Calculated properties

Compound  Space group  System  Method  Calculated band gap [eV]
Au5Al  P4/mmm  (001) biaxial strain, ε = -0.8%  PBEsol  0.00
Ni5Si  P-62m  +2.25% uniaxial deformation along [11-20], cell otherwise fixed  PBEsol  0.00